{"compound": "InGa2AlAs4", "space_group": "I-42m", "system": "Sb substituting for As, 1 in 16", "method": "HSE", "computed largest eigenvalue gap in the neighborhood of the Fermi level [eV]": 1.177, "computed electronic gap between occupied and empty levels [eV]": 1.177}
{"compound": "hexagonal Ni2Ge", "space_group": "P6_3/mmc", "system": "Be-on-Ni substitution (Be_{Ni}) (14-fold site), on 1 of 24 sublattice sites", "method": "MACE-MPA-0 (machine-learned potential)", "substitution energy [eV]": 0.3}
{"compound": "CaRuCoSi2", "space_group": "I-4m2", "system": "(100) surface, 12.0 Å film", "method": "HSE", "computed band gap Eg [eV]": 0.0}
{"compound": "FeSi-type PtAl", "system": "Mg-on-Al substitution (Mg_{Al}), 25% Mg doping", "method": "GGA-PBEsol", "average DOS within approximately ±0.4 eV of the Fermi level [states/eV per atom]": 0.364}
{"compound": "PtZn3", "space_group": "Pm-3m", "system": "neutral Zn-on-Pt antisite, 32-atom cell, Pt-rich", "method": "MACE-MPA-0 (machine-learned potential)", "formation energy [eV]": 1.8}
{"compound": "tetragonal AuGeP2", "space_group": "I-42d", "method": "r²SCAN", "cell volume per atom [Å³ per atom]": 21}
{"compound": "TaRu5", "space_group": "C2/c", "system": "neutral Ta-on-Ru antisite (next to 10 Ru and 2 Ta), 36-atom cell, Ru-rich", "method": "PET-MAD-S 1.6 (machine-learned potential)", "formation energy [eV]": -0.1}
{"compound": "hexagonal CaPt2In", "space_group": "P6_3/mmc", "system": "(10-10) surface plane, 11.8-Å-thick slab", "method": "r²SCAN", "mean nearest-neighbour (NN) spacing [angstrom]": 2.755, "extent of the slab's atomic coordinates along the surface normal [angstrom]": 10.32, "shortest interatomic distance [angstrom]": 2.635}
{"compound": "hexagonal Ba2Ag3In6", "space_group": "P-62m", "method": "HISS", "average DOS within approximately ±0.4 eV of the Fermi level [states/eV per atom]": 0.381}
{"compound": "monoclinic CdHgZn2S3Se", "space_group": "Cm", "method": "MACE-MPA-0 (machine-learned potential)", "bulk modulus B [GPa]": 55}
{"compound": "O3-NaTiS2", "system": "(11-20) surface plane, 6.9-Å-thick slab", "method": "HISS", "remark": "doubtful: it includes the strain energy of another functional's geometry", "specific surface energy [J/m2]": 0.5}
{"compound": "tetragonal Sc3ZnAl2", "space_group": "P4/mmm", "system": "(110) surface plane, 9.3-Å-thick slab", "method": "HSE", "remark": "doubtful: it includes the strain energy of another functional's geometry", "specific surface energy [J/m2]": 1.4}
{"compound": "orthorhombic VWMo2Si8", "space_group": "Cmm2", "method": "DFT-LDA", "remark": "doubtful: it includes the strain energy of another functional's geometry", "formation energy per atom [eV atom⁻¹]": -0.5}
{"compound": "cubic AmP", "space_group": "Fm-3m", "system": "(001) surface plane, 8.4-Å-thick slab", "method": "GGA-PBEsol", "net magnetic moment μ [μB per atom]": 3.0}
{"compound": "monoclinic Cu4Zn8Sn", "space_group": "C2/m", "system": "neutral Zn vacancy (V_{Zn}) (14-fold site), supercell size: 26 atoms", "method": "r²SCAN", "average DOS within approximately ±0.4 eV of the Fermi level [states/eV per atom]": 0.281}
{"compound": "orthorhombic Ir5RhAl6", "space_group": "Cmmm", "method": "HSE", "computed band gap Eg [eV]": 0.0}
{"compound": "cubic Mg4SnGeO8", "space_group": "F-43m", "method": "rigid-ion Morse (force field)", "polycrystalline transverse sound velocity [km/s]": 3.722, "θD^el [K]": 557.4}
{"compound": "MgCu6Al", "space_group": "P-6m2", "method": "r²SCAN", "average DOS within approximately ±0.4 eV of the Fermi level [states/eV per atom]": 0.283}
{"compound": "monoclinic CeRuSn", "space_group": "C2/m", "system": "(001) surface plane, 4.8-Å-thick slab", "method": "HSE", "work function [eV]": 3.4}
{"compound": "anti-NiAs-type NbN", "system": "In-on-Nb substitution (In_{Nb}), on 1 of 18 sublattice sites", "method": "PET-OMat-S (machine-learned potential)", "substitution energy [eV]": 4.0}
{"compound": "CdHg5STe5", "space_group": "Cm", "method": "HSEsol", "computed electronic gap between occupied and empty levels [eV]": 0.026}
{"compound": "orthorhombic InCrS3", "space_group": "Cmc2_1", "system": "2D slab, 2 ML", "method": "HSE", "max. atomic spin moment ms [μ_B]": 3.015}
{"compound": "tetragonal Pb4Se3Te", "space_group": "P4/mmm", "system": "(110) surface plane, 15.5-Å-thick slab", "method": "GGA-PBEsol", "specific surface energy [J/m2]": 0.2}
{"compound": "monoclinic ScIn4GaN6", "space_group": "Cm", "system": "C-on-N substitution (C_{N}) (site 5 of 6), on 1 of 18 sublattice sites", "method": "DD-RSH-CAM", "computed largest eigenvalue gap in the neighborhood of the Fermi level [eV]": 1.645, "computed electronic gap between occupied and empty levels [eV]": 1.645, "cell spin magnetic moment [μ_B]": 1, "max. atomic spin moment ms [μ_B]": 0.554}
{"compound": "orthorhombic Zr5Ti3N8", "space_group": "Cmm2", "system": "neutral N vacancy (V_{N}) (site 2 of 4), 32-atom cell, μi = μi(pure element)", "method": "PET-OMAD-S (machine-learned potential)", "formation energy [eV]": 2.9}
{"compound": "orthorhombic LaRhAgGa2", "space_group": "Cmme", "system": "Au-on-Ag substitution (Au_{Ag}), on 1 of 6 sublattice sites", "method": "SevenNet-l3i5 (machine-learned potential)", "substitution energy [eV]": -0.8}
{"compound": "GdRhSi", "space_group": "Pnma", "system": "(110) surface, 7.3 Å film", "method": "HSE", "net magnetic moment μ [μB per atom]": 2.6}
{"compound": "rhombohedral Ca3Ta3WN8", "space_group": "R-3m", "system": "O-on-N substitution (O_{N}) (6-fold site), on 1 of 16 sublattice sites", "method": "r²SCAN", "unit-cell parameter a [angstrom]": 6.203, "unit cell dimension c [angstrom]": 16.81, "⟨dNN⟩ (dopant site, 6-fold coordination) [angstrom]": 2.305, "relative change in volume per atom [%]": -0.212}
{"compound": "cubic LiTcF6", "space_group": "Fm-3m", "system": "neutral F vacancy (V_{F}), supercell size: 32 atoms", "method": "HISS+SOC", "remark": "doubtful: the average over energy may be far from the value at the Fermi level itself, and can even change the other way", "average DOS within approximately ±0.4 eV of the Fermi level [states/eV per atom]": 0.330}
{"compound": "Sc6As2SeS3", "space_group": "C2", "method": "r2SCAN+rVV10", "remark": "doubtful: it includes the strain energy of another functional's geometry", "E_mix (ref. Sc3AsSe2 and Sc3AsS2, both Immm) [meV atom⁻¹]": 1.977}
{"compound": "monoclinic Cd5Hg3Te8", "space_group": "Cm", "method": "WC", "computed electronic gap between occupied and empty levels [eV]": 0.029}
{"compound": "rhombohedral NaBa3SrTa3O12", "space_group": "R-3m", "method": "r²SCAN", "remark": "doubtful", "harmonic average of the effective mass of holes over crystal directions [m_0]": 3.525}